DFT results

[DFT-r2SCAN] Ag4Bi intermetallic (space group C2/m): average of the 12 shortest interatomic distances from the Bi site = 3.070 Å